{"formula": "non-crystalline Si3N4 with 4.3 surface NH2 and 4.3 surface NH per square nanometer", "case": "reaction [C2H3O2]* + MoO2Cl2 → Cl* + [C2H3O2]MoO2Cl at a full inhibitor layer of acetic acid (bound by AcOH + NH2* → C2H3O2* + NH3; 4.3 per nm²), 1.16 nm² surface unit cell, gas-phase pressure of 10 Pa", "xc": "transition-state theory on ωB97M-V//r2SCAN+rVV10", "remark": "not checked against measurements; from a constrained structure, not a true saddle; its edge-sharing tetrahedra may be unusually reactive; one patch of a glass that a learned potential made; the slab has a lower form; with estimated vibrations", "log10 of the rate constant of the reaction from the adsorbed state in s⁻¹ (400 °C)": -1.2}